Calculated properties

[GW (G0W0@r2SCAN)] BaPb₂C₂O₆F₂ (R3̄m, rhombohedral): calculated least direct gap = 6.52 eV, quasiparticle weight at valence top = 0.80, quasiparticle weight at conduction bottom = 0.84, calculated band gap with spin-orbit coupling = 6.08 eV, calculated least direct gap with spin-orbit coupling = 6.12 eV
[r2SCAN+rVV10] NbI3BrCl (P-1): band centre from the valence band top (filled shells, Cl 3p) = -2.79 eV
[r2SCAN] MnAgIO₆ (P312, trigonal): electrons per atom (filled shells, Ag 4d) = 9.8, band centre from the valence band top (filled shells, Ag 4d) = -1.32 eV, electrons per atom (filled shells, Mn 3d) = 4.8, band centre from the valence band top (filled shells, Mn 3d) = -4.08 eV, electrons per atom (filled shells, I 5p) = 1.5, band centre from the valence band top (filled shells, I 5p) = -7.68 eV
[r2SCAN+SOC] C₁₄H₁₄O₃ (P1̄, triclinic): valence spin splitting = 0.00 meV, valence spin splitting coefficient α = 0.00 eV Å, conduction spin splitting = 0.00 meV, conduction spin splitting coefficient α = 0.00 eV Å
[r2SCAN] scandium tin fluoride (ScSnF₇) (P2₁/c, monoclinic): mean Bader basin volume (Sc) = 8.1 Å³, mean Bader basin volume (Sn) = 9.2 Å³, mean Bader basin volume (F) = 13.9 Å³
[r2SCAN] intermetallic Ta₅Mo₄Au (P4/mmm, tetragonal): interband ε2 (3 eV) = 19, interband ε2 (5 eV) = 16
[r2SCAN] Ba3Al3Si2 (Cmcm): interband ε2 (3 eV) = 14, interband ε2 (5 eV) = 6.6
[r2SCAN+rVV10 shifted to the HSE06 gap] C₂H₅KN₃O₄PS (P1̄, triclinic): onset of direct absorption at 1 per μm = 5.63 eV, calculated onset above band gap = 0.47 eV, onset of direct absorption at 10 per μm = 6.39 eV, direct absorption at 589 nm = 0.00 per μm, efficiency of an ideal solar cell 0.5 μm thick by direct absorption = 0.0 %
[r2SCAN] sodium indium aluminum fluoride (NaIn₂AlF₆) (Fm3̄m, cubic): volume = 14.3 Å³/atom
[r2SCAN] La₄Ge₅Si₂ (P2/m, monoclinic): field gradient Vzz (Si) = -2.77 ×10²¹ V/m², field gradient's asymmetry (Si) = 0.35
[r2SCAN+SOC] rubidium silver copper fluoride (Rb₂AgCuF₈) (Immm, orthorhombic): valence spin splitting = 0.00 meV, valence spin splitting coefficient α = 0.00 eV Å, conduction spin splitting = 0.00 meV, conduction spin splitting coefficient α = 0.00 eV Å
[r2SCAN] intermetallic NbIn₂ (P4/mmm, tetragonal) (remark: metallic, and in good metals electrons carry most of the heat): electronic thermal conductivity by Wiedemann Franz at 300 K = 38 W/(m K), bulk over shear modulus = 2.65, longitudinal sound speed = 4.27 km/s, transverse sound speed = 2.14 km/s, mean sound speed = 2.40 km/s, Debye temperature = 257 K, minimum lattice thermal conductivity = 0.61 W/(m K)
[r2SCAN] niobium iron boride (NbFeB₄) (P6/mmm, hexagonal): volume = 8.4 Å³/atom
[r2SCAN] intermetallic La₁₂In₃Bi (P4/mmm, tetragonal): field gradient Vzz (Bi) = 0.50 ×10²¹ V/m², field gradient's asymmetry (Bi) = 0.00, quadrupole coupling size (Bi) = 5.10 MHz, highest NQR line (Bi) = 0.850 MHz
[r2SCAN+rVV10] Cs2Mn3S4 (Ibam): quadrupole coupling size (S) = 4.28 MHz, highest NQR line (S) = 2.21 MHz
[r2SCAN+rVV10] Y₃SbTe₂ (Immm, orthorhombic): mean Bader basin volume (Y) = 17.1 Å³, mean Bader basin volume (Sb) = 41.8 Å³, mean Bader basin volume (Te) = 40.9 Å³